Computed values

Ba3Hf2SnO9 (P4/mmm), rubidium-on-barium substitution (site 2 of 2), substituted fraction x = 1/6
functional: GGA-PBEsol
remark: doubtful
total spin moment ms of the cell: 0.099 Bohr magnetons
highest spin moment of any atom: 0.012 Bohr magnetons

YAl3O6 (R3), Ge substituting for Al (site 1 of 3), 8.33% Ge
functional: LDA
total spin moment ms of the cell: 0.927 Bohr magnetons
highest spin moment of any atom: 0.190 Bohr magnetons

Hf2ZrTiO8 (Pm), chlorine-on-oxygen substitution (site 1 of 8), substituted fraction x = 1/16
functional: GGA-PBE
total spin moment ms of the cell: 0.997 Bohr magnetons
highest spin moment of any atom: 0.130 Bohr magnetons

Li4CuCoO4 (P2/m), neutral cobalt-on-copper antisite defect, supercell size: 40 atoms
functional: GGA-PBE
remark: doubtful
total spin moment ms of the cell: 8.001 Bohr magnetons

ZnSe (zinc monoselenide) (I-4m2), neutral hydrogen interstitial, 32-atom supercell at +1.2% (001) epitaxial strain
functional: WC
total spin moment ms of the cell: 0.926 Bohr magnetons
highest spin moment of any atom: 0.316 Bohr magnetons

Pb3ZrTi2O9 (P4mm), fluorine-on-oxygen substitution (site 6 of 6), substituted fraction x = 1/18
functional: r²SCAN
remark: doubtful
total spin moment ms of the cell: 0.250 Bohr magnetons
highest spin moment of any atom: 0.100 Bohr magnetons

GeSi2O6 (C2), neutral Cu interstitial, 36-atom cell
functional: r²SCAN
total spin moment ms of the cell: 1 Bohr magnetons
highest spin moment of any atom: 0.257 Bohr magnetons

InGaAl2N4 (P2221), neutral Al vacancy (site 2 of 2), 32-atom cell
functional: PBE+D4
total spin moment ms of the cell: 3 Bohr magnetons
highest spin moment of any atom: 0.758 Bohr magnetons

gamma-GaSe (R3m), neutral Ga vacancy (site 2 of 2), under -1% of biaxial strain in the (0001) plane, 28-atom cell
functional: PBE+D3(BJ)
remark: doubtful
total spin moment ms of the cell: 0.159 Bohr magnetons
highest spin moment of any atom: 0.019 Bohr magnetons

Sr2ZrTiO6 (I4/m), nitrogen-on-oxygen substitution (6-fold site), substituted fraction x = 1/18
functional: r²SCAN
total spin moment ms of the cell: 1.003 Bohr magnetons
highest spin moment of any atom: 0.531 Bohr magnetons

Na6PbO5 (I4mm), cadmium-on-sodium substitution (4-fold site), Cd doping level: 16.7%
functional: PBE+D3(BJ)
remark: doubtful
total spin moment ms of the cell: 0.348 Bohr magnetons
highest spin moment of any atom: 0.055 Bohr magnetons

TiSnS3Se (P3m1), neutral Sn-on-Se antisite, 24-atom cell
functional: HSE
remark: doubtful
total spin moment ms of the cell: 2 Bohr magnetons
highest spin moment of any atom: 0.645 Bohr magnetons